According to r2SCAN on r2SCAN+rVV10 geometries, one H2 molecule in Sc2O3 in the amorphous state (remark: not checked against measurements; a learned potential made the glass; for the intact gas, which may also react with the glass) has a solution energy at the lowest site (from the free gas, negative if bound, median over 5 cells) of 0.53 eV. At the r2SCAN on r2SCAN+rVV10 geometries level, one Kr atom in amorphous GeS2 (remark: not checked against measurements; a learned potential made the glass) shows a solution energy at the lowest site (from the free gas, negative if bound, median over 5 cells) of 0.05 eV.